Computed values

Crystal, Symmetry, Functional, Energy of formation [eV/atom]
NaScSnO4, Pmc21, r2SCAN+rVV10, -2.67
Li2MgCdP2, P-4m2, HSE06+D3, -0.74